Simulation summary

Within BEEF-vdW, Al2GeTe (space group I-42d) (remark: doubtful) is found to have an effective mass of electrons of 0.14 m₀.
Within TPSS, Y2Sb4O8BrCl (space group I4/mmm) is found to have an effective mass of electrons of 0.25 m₀.